| crystal | symmetry | method | result |
|---|---|---|---|
| Y$_{2}$N | R$\bar{3}$m, rhombohedral | r²SCAN | phonon-limited resistivity along the most conductive direction at room temperature 34.68 μΩ·cm |
| Hf$_{6}$O | P$\bar{3}$1c, trigonal | r²SCAN | phonon-limited resistivity along the most conductive direction at room temperature 51.69 μΩ·cm; ρ$_{max}$/ρ$_{min}$ over crystal directions 1.50; phonon contribution to the resistivity at 77 K (Ziman formula, r2SCAN meta-GGA) 12.67 μΩ·cm; temperature coefficient of the phonon-limited resistivity at room temperature in r2SCAN 0.351 % per K; τ$_{Drude}$ (300 K, r2SCAN) 12.7 fs; unscreened plasma frequency ω$_{p}$ from the r²SCAN functional 2.41 eV |